r²SCAN predicts that a (10-11) slab of C1 Ta2 (space group No. 166) has a surface energy γ of 2.30 J/m2.
r²SCAN predicts that a (0001) slab of Au7 Hg1 (space group No. 166) has a surface energy γ of 0.45 J/m2.
r²SCAN predicts that the (10-14) surface of SmMoN3 (space group R3c) has a surface energy γ of 1.32 J/m2.
r2SCAN+rVV10 predicts that the (001) surface of NaSn6Ge24TcTe32 (space group Cm) has a surface energy γ of 0.36 J/m2.